First-principles data

1. MgIrSrBa (R3m, No. 160), (0001) plane strained biaxially by -2.4%: r2SCAN lattice constant a 4.440 Å, lattice constant c 25.49 Å, density 5.053 g/cm³, mean distance to the nearest neighbour 2.933 Å, shortest distance from Ba to its first shell of neighbours 3.345 Å, longest distance from Ba to its first shell of neighbours 3.381 Å
2. C8H6S2 (P21/c, No. 14): r2SCAN+D4 formation energy 0.01 eV/atom
3. ordered ZnS0.5Te0.5 (I-42d, No. 122): r2SCAN hole mass (harmonic mean over directions) 0.359 m_e
4. SnMoSSe3 (Cm, No. 8): r2SCAN+rVV10 mean distance from the Mo site to its 6 nearest neighbours 2.543 Å
5. PdRhMo6 (Pm-3, No. 200): HSE06 density of states within about 0.2 eV of the Fermi level 0.868 states/eV per atom
6. CrTi2 (I4/mmm, No. 139), (001) plane strained biaxially by -1.5%: PBEsol calculated band gap 0.00 eV
7. InPd5Zr4 (P4/mmm, No. 123): HSE06 formation energy -0.71 eV/atom
8. In7P2As4Sb (R3m, No. 160): PBEsol formation energy -0.16 eV/atom
9. Tl4Pt3IrSr2 (P-4m2, No. 115): vdW-DF-C09 formation energy -0.23 eV/atom
10. SnHgSeTe (R3m, No. 160): r2SCAN+rVV10 density 8.105 g/cm³, mean distance to the nearest neighbour 2.966 Å, lattice constant a 4.252 Å, lattice constant c 20.64 Å, shortest distance from Hg to another atom 2.942 Å
11. CO2-III (Cmce), at 6 GPa: PBEsol+D3(BJ) hole mass (harmonic mean over directions) 2.132 m_e
12. ReTiS3Se (R3m, No. 160): r2SCAN+D3(BJ) density 6.093 g/cm³, mean distance to the nearest neighbour 2.426 Å, lattice constant a 3.314 Å, lattice constant c 35.18 Å, mean distance from the Re site to its 6 nearest neighbours 2.450 Å